Computed values

Crystal, Space group, Functional, Remark, Volume per atom [Å^3/atom]
C7H5P, Pc, PET-OMAD-S+D3(BJ) (machine-learned potential), doubtful: it relaxed to a cell whose proportions differ from the given one's by over 8%, 11.2